{"compound": "α-quartz SiO2", "system": "magnesium–magnesium defect pair (Mg_Si–Mg_Si), most stable configuration of each charge state", "method": "HSE06", "remark": "depends on the cell's size; not checked against measurements", "pressure coefficient of the energy separation from the VBM up to the (0/-1) level [meV/GPa]": 92, "pressure dependence of the (0/-1) level depth below E_C, d(E_C − E_T)/dP [meV/GPa]": 13}
{"compound": "monoclinic HfO2", "system": "niobium–scandium defect pair (Nb_Hf–Sc_Hf), charge -1, spin 1/2, about C1 symmetry, nucleus: O with 1 Nb at 2.04 Å and 2 Hf at 2.04 to 2.14 Å, 2.04 Å from the atom with the most spin", "method": "DD-PBE0 on HSE06 geometries", "¹⁷O isotropic hyperfine coupling constant [MHz]": 2.30, "anisotropic ¹⁷O hyperfine coupling constant b (A∥ = a + 2b) [MHz]": -3.68, "¹⁷O NQCC [MHz]": -1.46, "Voronoi atomic spin population ρ [electrons]": 0.030}
{"compound": "wurtzite AlN", "space_group": "P6_3mc", "system": "sulfur–vacancy defect pair (S_N–V_Al), spin state with total moment 2 μB for defect charge 0 and 1 μB for defect charge -1, metastable form of the defect at charge -1", "method": "HSE06", "remark": "the carrier changes its orbital on the way; such barriers missed their lab check, and real ones can be far lower", "Marcus-theory energy barrier to hole capture, initial charge -1 [eV]": 0.55}
{"compound": "aqueous-phase scission of the Si-O linkage by HF2⁻ in the Si(CH3)(OH)2-OSiH3 cluster representing an organosilicate low-κ dielectric", "system": "microsolvated by 4 extra waters, 1 mol/L etchant, associative route, not the most favorable path found", "method": "ωB97M-V/C-PCM//B3LYP-D4", "remark": "this method missed its lab check", "Gibbs energy of activation at 25 °C taken as the largest increase from the reactants or any preceding minimum [kJ/mol]": 60.6}
{"compound": "baddeleyite (ZrO2)", "system": "iridium-for-zirconium substitution (Ir_Zr), charge -2, spin 1/2, about C1 symmetry, nucleus: Zr with 7 O at 2.05 to 2.34 Å, 3.63 Å from the atom with the most spin", "method": "PBEsol on HSE06 geometries", "remark": "hardly checked against measurements for such a metal; this charge is never the stable one; the isotropic part is numerically unsure by about 3 MHz; the isotropic part lacks core polarization", "⁹¹Zr isotropic hyperfine coupling constant [MHz]": -11.0}
{"compound": "cation-codoped polar orthorhombic HfO2 containing Y (6.25% of cation sites) and Ta (6.25% of cation sites)", "system": "(001)-oriented film at 0% epitaxial strain, biaxial, one Hf28Y2Ta2O64 special quasirandom structure, uniform switching through the Pbcm phase, oxygen ions passing through the cation planes", "method": "r²SCAN+rVV10", "remark": "this method missed its lab check; real films switch at far lower fields", "intrinsic E_c from the steepest slope of the path (forward) [MV/cm]": 17.8, "intrinsic E_c from the steepest slope of the path (backward) [MV/cm]": 17.8}
{"compound": "CF4 adsorbed on fluorinated anatase TiO2(101), with 5.2 terminal F and 5.2 bridging F per nm²", "system": "adsorbed as the whole molecule, 0.86 per square nanometre", "method": "r²SCAN+rVV10", "net Bader charge of the adsorbate [e]": 0.00, "adsorption-induced vacuum level shift [eV]": -0.05}
{"compound": "amorphous indium gallium oxide with an atomic In:Ga ratio of 1:1", "system": "O atom (bonded to 2 In and 1 Ga; 3.18 Å from the defect) at interstitial H (charge -1; as H on metal; nearest metals In at 1.7 Å, Ga at 2.7 Å, In at 2.8 Å, Ga at 2.8 Å and Ga at 3.4 Å)", "method": "LAK on r²SCAN geometries", "remark": "such values missed their lab check; a learned potential made the glass; usually not the lowest form at this charge", "¹⁷O quadrupole coupling constant (C_Q) [MHz]": 5.39}
{"compound": "Ca adatom on free-standing single-layer 1H-MoS2 containing three empty S columns about one ring", "system": "adatom binding site, substrate supercell of 75 atoms", "method": "r²SCAN+rVV10", "highest occupied molecular orbital (HOMO) energy with respect to the vacuum on the atom's side of the sheet [eV]": -4.97, "energy of the lowest unoccupied state referenced to the atom-side vacuum level [eV]": -4.30}
{"compound": "bare Cu2O(111)", "system": "reaction ZnEt2 → ZnEt* + Et* (dissociative adsorption), A_cell = 1.24 nm²", "method": "rev-vdW-DF2//r²SCAN+rVV10", "remark": "r2SCAN+rVV10 missed its lab check on barriers; the reference surface relaxed to a lower form", "activation energy from the adsorbed state [eV]": 0.46, "energy of the transition state with respect to the infinitely separated reactants [eV]": -1.03, "E_a (reverse) [eV]": 0.13}
{"compound": "amorphous indium zinc oxide with an atomic In:Zn ratio of 5:1", "system": "O atom (bonded to 3 In; to 4 In without the defect; 3.52 Å from the defect) at an O vacancy (charge +2; the missing O was bonded to 3 In; nearest metals In at 1.9 Å, In at 2.1 Å, In at 3.0 Å, In at 3.6 Å and In at 3.7 Å)", "method": "r²SCAN", "remark": "not checked against measurements; a learned potential made the glass; includes a lasting rearrangement of the glass; without the cell's charged background, about 0.2 eV higher per unit of positive charge; with the core hole its sign may differ", "initial-state ΔBE(O 1s) vs. the O mean in the defect-free film [eV]": -0.34, "O 1s binding energy shift without final-state effects, relative to the same atom in the absence of the defect [eV]": -0.07}
{"compound": "gaseous BMe2F", "system": "name: fluorodimethylborane", "method": "G0W0@ωB97X-D3(BJ)//ωB97X-D3(BJ)", "remark": "not checked against measurements", "E_B of occupied level 8 (numbered from the HOMO, degenerate levels grouped) [eV]": 22.7, "E_B of occupied level 9 (numbered from the HOMO, degenerate levels grouped) [eV]": 23.4, "E_B of occupied level 10 (numbered from the HOMO, degenerate levels grouped) [eV]": 37.4}
{"compound": "diamond cubic Si", "system": "boron–carbon defect pair (B_Si–C_i), spin magnetic moments of 0 and 1 μB in charge states +1 and 0, respectively", "method": "DD-r²SCAN", "remark": "one vibration describes it poorly; the carrier changes its orbital on the way; such barriers missed their lab check, and real ones can be far lower", "classical activation energy for hole capture at charge 0, from the CC diagram [eV]": 0.03}
{"compound": "bare Co(0001) surface", "system": "reaction Co(C5H5)(CO)* → Co(C5H5)* + CO* (further dissociation; following CoCp(CO)2 → Co(C5H5)(CO)* + CO*; the grafted Co is bonded to four Co of the surface), in-plane supercell area 0.84 nm²", "method": "r²SCAN+rVV10", "remark": "not checked against measurements", "reaction energy, E(products) − E(reactants) [eV]": 0.02, "ΔE to the best-site product found [eV]": -0.04}
{"compound": "substitutional Cu on the Si site at the CoSi2(111)/3C-SiC(111) coincidence interface (both sides Si-terminated)", "system": "on the most open Si position, 1 solute per 1.10 nm², 9:13 surface-cell ratio, 13.9° in-plane rotation, SiC under 1.5% and 1.5% strain", "method": "r²SCAN", "remark": "not checked against measurements; an idealized interface, with no sites tried inside the SiC", "E_seg relative to a substitutional site in bulk CoSi2 (negative if bound) [eV]": 0.06}
{"compound": "Re_Ru substitutional defect in amorphous Ru50Zr50", "system": "mean of the per-site values", "method": "r²SCAN", "remark": "a learned potential made the glass", "net Bader charge of Re [e]": -1.38, "volume enclosed by the zero-flux surfaces around Re [Å^3]": 23.2, "magnetic moment of Re [Bohr magnetons]": 0, "first-neighbour distance of the Re atom [Å]": 2.61}
{"compound": "MgO", "space_group": "Fm-3m", "system": "fluorine–vacancy defect pair (F_O–V_Mg), charge +1, spin 1, about Cs symmetry, nucleus: O with 5 Mg at 2.04 to 2.08 Å, 3.04 Å from the atom with the most spin, mean of 2 alike", "method": "r²SCAN on HSE06 geometries", "remark": "HSE06, which gave the structure, may spread the hole too far", "¹⁷O NQCC [MHz]": -1.93, "Voronoi atomic spin population ρ [electrons]": 0.157}
{"compound": "PtSSe(S-Pt-Se)/SnS2 in AbC CbA stacking, PtSSe on top and its atoms listed from the bottom", "system": "site letters run upward, cations lowercase and anions uppercase, layers constrained to equal in-plane lattice constants", "method": "HSE06-D3(BJ) on r²SCAN+rVV10 geometries", "remark": "not checked against measurements; sensitive to the layer spacing, which this method didn't relax", "total energy minus that of the AbC AcB-stacked structure [meV per unit cell]": 127.35}
{"compound": "lutetium-doped Hf0.5Zr0.5O2, antipolar orthorhombic phase (Pbca), 6.25% of cation sites doped, 1.56% of oxygen sites vacant as compensation", "system": "on a (001) polar-phase template at -2% epitaxial strain, in its own energetically favored orientation, one Hf15Zr15Lu2O63 quasirandom configuration", "method": "r²SCAN+rVV10", "remark": "not checked against measurements", "calculated VBM–CBM gap (counting any defect levels) [eV]": 3.88}
{"compound": "a single W adatom on Mo(110) with Ge in a quarter of its top layer", "method": "r²SCAN+rVV10", "remark": "the added element's arrangement is assumed", "energy change for site exchange with a surface atom [eV]": -2.215}
{"compound": "the third transition state in the aqueous cleavage of the Ge-Ge bond of GeH(OH)2-GeH3 (a cluster model of germanium) by NH2O⁻", "system": "3 further explicit waters, etchant at 1 mol/L, associative path; at this point: H transfer", "method": "B3LYP-D4/C-PCM", "distance between the central Ge and the leaving Ge [Å]": 4.267, "modulus of the imaginary frequency ω_i [cm-1]": 1384}
{"compound": "Ge(100)-(2×1) with each dimer capped by two Cl, one per atom, plus 1.6 adsorbed O per nm²", "system": "reaction H2O(g) → O(surface) + H2(g), 1.28 nm² slab cell", "method": "r²SCAN+rVV10", "remark": "this method missed its lab check on metals; a rebuilt layer, which a real surface needn't reach", "average ΔE of reaction over the coverage range from zero to the present coverage [eV]": -0.13}
{"compound": "transition state of the gas-phase protolysis Ru(CH3)Cp(CO)2 + HCOOH → Ru(HCOO)Cp(CO)2 + CH4", "system": "step 1 of 2 along the singlet reaction coordinate", "method": "ωB97X-D3(BJ)", "distance between the Ru and C atoms whose bond is broken in the reaction [Å]": 2.34, "MBO(Ru–C) for the bond broken during the reaction": 0.55, "distance between the H and O atoms whose bond is broken in the reaction [Å]": 1.54, "MBO(H–O) for the bond broken during the reaction": 0.24, "r(Ru–O) for the bond made in the reaction [Å]": 3.07, "Ru-O Mayer bond order (bond formed by the reaction)": 0.04}
{"compound": "bixbyite In2O3", "system": "titanium–oxygen defect pair (Ti_In–O_i), charge +2, C1 symmetry, local vibrational mode: the only one found about its light atoms, mainly a stretch of O-O", "method": "r²SCAN", "remark": "its lab check passed, but had no case like this; further local modes may be missing", "harmonic vibrational frequency [cm-1]": 1064, "harmonic vibrational frequency with ¹⁸O substituted for ¹⁶O at the defect O atom [cm-1]": 1034, "localized-mode frequency in the harmonic approximation with an O at 1.34 Å from the defect's O labeled as ¹⁸O rather than ¹⁶O [cm-1]": 1035}